Compound; Symmetry; Functional; net magnetization [Bohr magnetons per atom]
CsAuC₂; P4₂/mmc; HSE06; 0.00